DFT results

Formula, Case, Method, Remark, Log10 of the rate constant of the reaction from the adsorbed state in s⁻¹ (250 °C)
amorphous SiO2 with 4.1 OH per nm², "reaction O-H* + AlMe2(OiPr) → O-AlMe(OiPr)* + CH4 (AlMe2(OiPr) = isopropoxodimethylaluminium), 1.45 nm² cell, gas at 10 Pa", transition-state theory on optB88-vdW//r2SCAN+rVV10, r2SCAN+rVV10 missed its lab check on sticking probabilities; one patch of a glass that a learned potential made; the adsorbed and transition states count from slightly different forms of the surface; the slab has a lower form; with estimated vibrations, 5.1